Simulation summary

Calculations on an interstitial O atom neighboring a substitutional Se atom in diamond cubic silicon (M_tot = 0 μ_B at q = +2, M_tot = 1 μ_B at q = +1) with DD-r2SCAN (remark: such values missed their lab check) yield a vertical emission energy if radiative (electron capture at charge +2) of 0.59 eV, a vertical photoionization energy (electron release from charge +1) of 0.68 eV, a vertical emission energy if radiative (hole capture at charge +1) of 0.47 eV and a vertical photoionization energy (hole release from charge +2) of 0.56 eV. With HSE06, we obtain for P substituting for O in monoclinic hafnium oxide (O site with Hf coordination number 3 and average bond distance 2.08 Å, supercell moment 0 μB for charge +3, 1 μB for charge +2, metastable atomic arrangement for charge +3) (remark: it has rearranged away from the named sites; one charge is never the lowest (negative U); such energies were too low in their lab check) a vertical emission energy if radiative (electron capture at charge +3) of 1.19 eV and a vertical photoionization energy (electron release from charge +2) of 4.76 eV. With HSE06, we obtain for a vacancy on the Al sublattice in sapphire (alumina) (M_tot = 1 μ_B at q = -2, M_tot = 0 μ_B at q = -3) (remark: such energies were too low in their lab check) a vertical emission energy if radiative (electron capture at charge -2) of 4.71 eV, a vertical photoionization energy (electron release from charge -3) of 7.26 eV, a vertical emission energy if radiative (hole capture at charge -3) of 0.85 eV and a vertical photoionization energy (hole release from charge -2) of 3.40 eV. Calculations on Ge on Si's site next to a vacancy of N in beta-Si3N4 (P63/m) (on the N site with 3 Si neighbours at a mean 1.74 Å, net spin 1 μB at charge -2 and 0 μB at charge -3, in a metastable form at charge -2) with HSE06 (remark: it has rearranged away from the named sites; such energies were too low in their lab check) yield a vertical emission energy if radiative (electron capture at charge -2) of 0.63 eV, a vertical photoionization energy (electron release from charge -3) of 2.74 eV, a vertical emission energy if radiative (hole capture at charge -3) of 3.03 eV and a vertical photoionization energy (hole release from charge -2) of 5.13 eV. Calculations on Ni substituting for Ga in alpha-gallium nitride (M_tot = 3 μ_B at q = 0, M_tot = 2 μ_B at q = -1) with HSE06 (remark: such energies were too low in their lab check) yield a vertical emission energy if radiative (electron capture at charge 0) of 1.00 eV, a vertical photoionization energy (electron release from charge -1) of 2.09 eV, a vertical emission energy if radiative (hole capture at charge -1) of 1.12 eV and a vertical photoionization energy (hole release from charge 0) of 2.21 eV. Calculations on As substituting for O in monoclinic gallium oxide (O site with Ga coordination number 3 and average bond distance 1.87 Å, supercell moment 1 μB for charge +2, 0 μB for charge +1, metastable atomic arrangement for charge +2) with DD-r2SCAN (remark: one charge is never the lowest (negative U); such values missed their lab check) yield a vertical emission energy if radiative (electron capture at charge +2) of 2.35 eV and a vertical photoionization energy (electron release from charge +1) of 4.76 eV. With HISS, we obtain for Mn substituting for Si in zinc blende SiGe (F-43m) (ordered-alloy cell, N↑ − N↓ equivalent to 4 μB with defect charge -1 and 5 μB with defect charge -2) (remark: such values missed their lab check) a vertical emission energy if radiative (electron capture at charge -1) of 0.42 eV, a vertical photoionization energy (electron release from charge -2) of 0.67 eV, a vertical emission energy if radiative (hole capture at charge -2) of 0.68 eV and a vertical photoionization energy (hole release from charge -1) of 0.93 eV. With HISS, we obtain for F substituting for C in 4H-silicon carbide (at a cubic (k) C lattice site, total spin moment 1 μB in the +2 charge state and 0 μB in the +1 charge state) (remark: one charge is never the lowest (negative U); such values missed their lab check) a vertical emission energy if radiative (electron capture at charge +2) of 1.53 eV, a vertical photoionization energy (electron release from charge +1) of 3.51 eV, a vertical emission energy if radiative (hole capture at charge +1) of 0.17 eV and a vertical photoionization energy (hole release from charge +2) of 2.16 eV. Calculations on Tc substituting for Ga in InGaZnO4 (IGZO) (P2/m) (ordered cations, spin moment of 2 μB in the +2 charge state and 3 μB in the +1 charge state) with DD-r2SCAN (remark: such values missed their lab check) yield a vertical emission energy if radiative (electron capture at charge +2) of 0.18 eV, a vertical photoionization energy (electron release from charge +1) of 3.06 eV, a vertical emission energy if radiative (hole capture at charge +1) of 1.02 eV and a vertical photoionization energy (hole release from charge +2) of 3.91 eV. Calculations on Sn on Si's site in α-quartz SiO2 (P3221) (net spin 0 μB at charge 0 and 1 μB at charge -1) with HSE06 (remark: the same atoms are lower as another defect; such energies were too low in their lab check) yield a vertical emission energy if radiative (electron capture at charge 0) of 0.07 eV, a vertical photoionization energy (electron release from charge -1) of 3.66 eV, a vertical emission energy if radiative (hole capture at charge -1) of 4.16 eV and a vertical photoionization energy (hole release from charge 0) of 7.75 eV. Calculations on a vacancy on the Al sublattice in wurtzite aluminum nitride (M_tot = 3 μ_B at q = 0, M_tot = 2 μ_B at q = -1) with HISS (remark: such values missed their lab check) yield a vertical emission energy if radiative (electron capture at charge 0) of 3.35 eV, a vertical photoionization energy (electron release from charge -1) of 4.99 eV, a vertical emission energy if radiative (hole capture at charge -1) of 1.63 eV and a vertical photoionization energy (hole release from charge 0) of 3.27 eV. Calculations on Zr on La's site in hexagonal La2O3 (P-3m1) (net spin 0 μB at charge +1 and 1 μB at charge 0, in a metastable form at charge +1) with r²SCAN (remark: the host also self-traps holes; such energies were too low in their lab check) yield a vertical emission energy if radiative (hole capture at charge 0) of 3.01 eV.